Simulation summary

Formula & Space group & Method & Result & experiment \\
\hline
β-Ga2Se3 & Cc & r²SCAN & theoretical widest gap near the Fermi level 1.595 eV; theoretical gap between filled and empty levels 1.595 eV & band gap = 1.98 eV (β, 300 K, indirect, optical absorption) \\
In4N3Sb & Pmm2 & PBEsol+D3(BJ) & theoretical band gap 0.00 eV & - \\